Computed values

formula, symmetry, theory, remark, formation energy [eV/atom]
orthorhombic FeMn, Pmma, PBEsol, doubtful, -0.07